When LaSc₅Al₄ (P4/mmm) is calculated with r2SCAN, the plasma frequency is 2.90 eV, the rms Fermi velocity is 3.75 ×10⁵ m/s, the resistivity times mean free path is 23.6 ×10⁻¹⁶ Ω m², the lowest plasma frequency is 2.38 eV, the highest plasma frequency is 3.12 eV and the resistivity times mean free path along best axis is 20.3 ×10⁻¹⁶ Ω m².